First-principles data

Formula	Case	Functional	Remark	Result
an isolated pair of neutral V and Sb atoms	lowest electronic state found, relative to the separate atoms	scalar-relativistic LDA	not checked against measurements	two-body interaction energy at 0.6 Å separation 1052.2 eV; two-body interaction energy at 0.7 Å separation 605.9 eV; two-body interaction energy at 0.8 Å separation 374.0 eV; two-body interaction energy at 0.9 Å separation 243.4 eV; two-body interaction energy at 1 Å separation 161.5 eV; two-body interaction energy at 1.1 Å separation 106.8 eV
an isolated pair of neutral B and Y atoms	lowest electronic state found, relative to the separate atoms	scalar-relativistic MP2	not checked against measurements	two-body interaction energy at 0.125 Å separation 9166.0 eV; two-body interaction energy at 0.15 Å separation 6614.9 eV; two-body interaction energy at 0.2 Å separation 3838.3 eV; two-body interaction energy at 0.25 Å separation 2486.9 eV; two-body interaction energy at 0.3 Å separation 1705.1 eV; two-body interaction energy at 0.35 Å separation 1184.7 eV
F + Ne system (two neutral atoms in free space)	lowest state found, E(AB) − E(A) − E(B)	scalar-relativistic Hartree-Fock	not checked against measurements	two-body interaction energy at 1.3 Å separation 6.875 eV; two-body interaction energy at 1.4 Å separation 4.427 eV; two-body interaction energy at 1.5 Å separation 2.848 eV; two-body interaction energy at 1.6 Å separation 1.829 eV; two-body interaction energy at 1.8 Å separation 0.748 eV; two-body interaction energy at 2 Å separation 0.303 eV
Be + Cl system (two neutral atoms in free space)	lowest state found, E(AB) − E(A) − E(B)	scalar-relativistic ωB97M-V	not checked against measurements	two-body interaction energy at 0.7 Å separation 84.31 eV; two-body interaction energy at 0.8 Å separation 56.39 eV; two-body interaction energy at 0.9 Å separation 36.59 eV; two-body interaction energy at 1 Å separation 22.26 eV; two-body interaction energy at 1.1 Å separation 12.35 eV; two-body interaction energy at 1.2 Å separation 5.774 eV